Compound & Space group & Case & Theory & Remark & Result \\
\hline
MnP-type PdSi & Pnma & at 3 GPa & optPBE-vdW & - & density of states within about 0.2 eV of the Fermi level 0.254 states/eV per atom \\
Po3P2 & R-3m & - & rev-vdW-DF2 & - & density of states within about 0.2 eV of the Fermi level 0.160 states/eV per atom \\
In4NSb3 & I222 & at 8 GPa & MS-PBEl & doubtful: the k-mesh, or the interpolation on it, may be too coarse & density of states within about 0.2 eV of the Fermi level 0.441 states/eV per atom \\
trigonal V2HfSiC4 & P3m1 & at 16 GPa & r²SCAN & - & density of states within about 0.2 eV of the Fermi level 0.565 states/eV per atom \\
orthorhombic Fe3C2 & Cmcm & - & HISS & doubtful: the cell isn't fully relaxed & density of states within about 0.2 eV of the Fermi level 0.190 states/eV per atom; spin polarisation near the Fermi level 56.85 %; largest spin moment on one atom 2.784 μB \\
monoclinic MoTi2SiGe5 & C2 & - & HSE06 & - & density of states within about 0.2 eV of the Fermi level 0.234 states/eV per atom \\
tetragonal Ir2SrP2 & I4/mmm & -3% uniaxial strain along [110] & rSCAN & - & density of states within about 0.2 eV of the Fermi level 0.384 states/eV per atom \\
trigonal In2Au3PdCa2 & P3m1 & - & r²SCAN & - & density of states within about 0.2 eV of the Fermi level 0.454 states/eV per atom; shear modulus (Hill average) 28.33 GPa; Young's modulus (Hill average) 75.82 GPa; elastic constant C11 127.7 GPa; elastic constant C12 75.44 GPa; elastic constant C13 50.41 GPa \\
orthorhombic SnLa & Cmcm & +4.5% shear strain between [100] and [010] & optB86b-vdW & - & density of states within about 0.2 eV of the Fermi level 0.850 states/eV per atom; mean Fermi velocity 3.172 10⁵ m/s \\
monoclinic Al3InN3Sb & Cm & - & MS-PBEl & - & density of states within about 0.2 eV of the Fermi level 0.198 states/eV per atom \\
tetragonal Al3CuCo2 & P4/mmm & +1.5% biaxial strain in the (100) plane, other dimensions held & r²SCAN & - & density of states within about 0.2 eV of the Fermi level 0.394 states/eV per atom; energy relative to the unstrained cell 6.315 meV/atom; mean in-plane stress, positive in tension 5.456 GPa \\
orthorhombic WTa3 & Immm & +5.4% shear strain between [100] and [010] & rev-vdW-DF2 & - & density of states within about 0.2 eV of the Fermi level 0.934 states/eV per atom; mean Fermi velocity 4.876 10⁵ m/s; energy relative to the unstrained cell 9.999 meV/atom; shear stress 3.455 GPa \\
orthorhombic Ge5Si4C & Imm2 & - & BEEF-vdW & - & density of states within about 0.2 eV of the Fermi level 0.074 states/eV per atom \\
hexagonal CoFeSi & P6_3/mmc & - & mBEEF & - & density of states within about 0.2 eV of the Fermi level 0.677 states/eV per atom; spin polarisation near the Fermi level -33.43 %; largest spin moment on one atom 2.503 μB \\
CrCo3S4 & P-43m & +2% biaxial strain in the (001) plane & HSE06 & doubtful: the average over energy may be far from the value at the Fermi level itself, and can even change the other way & density of states within about 0.2 eV of the Fermi level 0.259 states/eV per atom \\
Ta2Pd4Au3 & C2/m & - & r²SCAN & - & density of states within about 0.2 eV of the Fermi level 0.305 states/eV per atom \\
CaCu4In & F-43m & at 4 GPa & WC & - & density of states within about 0.2 eV of the Fermi level 0.449 states/eV per atom \\
hexagonal CuNb2 & P6_3/mmc & - & LDA & - & density of states within about 0.2 eV of the Fermi level 0.872 states/eV per atom \\
Li2RhGa & F-43m & -2.4% biaxial strain in the (001) plane & rev-vdW-DF2 & - & density of states within about 0.2 eV of the Fermi level 0.332 states/eV per atom; mean Fermi velocity 7.546 10⁵ m/s; mean in-plane stress, positive in tension -1.878 GPa \\
tetragonal Pt3Nb2 & I4/mmm & - & r²SCAN & - & density of states within about 0.2 eV of the Fermi level 0.529 states/eV per atom \\
AuGeSb & F-43m & +3% uniaxial strain along [110] & PBEsol & - & density of states within about 0.2 eV of the Fermi level 0.281 states/eV per atom; mean Fermi velocity 7.629 10⁵ m/s; energy relative to the unstrained cell 2.721 meV/atom; uniaxial stress, positive in tension 1.367 GPa \\
orthorhombic CuV5C2 & Immm & - & HSE06 & - & density of states within about 0.2 eV of the Fermi level 0.344 states/eV per atom \\
tetragonal Hf2GeAs3 & P-4m2 & - & r²SCAN & - & density of states within about 0.2 eV of the Fermi level 0.296 states/eV per atom \\
orthorhombic Cr2TiHf3Si4 & Amm2 & -1% uniaxial strain along [100] & r²SCAN & - & density of states within about 0.2 eV of the Fermi level 0.433 states/eV per atom; energy relative to the unstrained cell 0.966 meV/atom; uniaxial stress, positive in tension -2.038 GPa \\
tetragonal Ni4Cr & I4/m & - & r²SCAN & - & density of states within about 0.2 eV of the Fermi level 1.177 states/eV per atom \\
orthorhombic CoLaSi2 & Cmcm & - & HISS & - & density of states within about 0.2 eV of the Fermi level 0.241 states/eV per atom; spin polarisation near the Fermi level -26.65 %; largest spin moment on one atom 1.676 μB \\
monoclinic TaCaBa2O6 & C2/m & +1% biaxial strain in the (001) plane, other dimensions held & BLYP & - & density of states within about 0.2 eV of the Fermi level 0.936 states/eV per atom \\
rhombohedral Ti5CN4 & R-3m & - & PBEsol & - & density of states within about 0.2 eV of the Fermi level 0.380 states/eV per atom \\
tetragonal TaAu3Te4 & P-42m & -1% biaxial strain in the (001) plane & optB88-vdW & - & density of states within about 0.2 eV of the Fermi level 0.096 states/eV per atom \\
orthorhombic Ni3MnFe & Imm2 & - & HSE03 & - & density of states within about 0.2 eV of the Fermi level 0.354 states/eV per atom; spin polarisation near the Fermi level -37.44 %; largest spin moment on one atom 3.804 μB \\
Ti7Co & Pm-3 & - & optB88-vdW & - & density of states within about 0.2 eV of the Fermi level 1.841 states/eV per atom \\
orthorhombic NiCoZr2 & Amm2 & -3% uniaxial strain along [001] & HSE06 & - & density of states within about 0.2 eV of the Fermi level 0.580 states/eV per atom; mean Fermi velocity 5.179 10⁵ m/s \\